First-principles data

r²SCAN+rVV10 and HSE06 predicts that EuI₂ (europium iodide) [No. 14] has a static dielectric constant of 7.7.
r2SCAN gives CaSc₂S₄ (calcium scandium sulfide) [No. 62] a static dielectric constant of 19.1.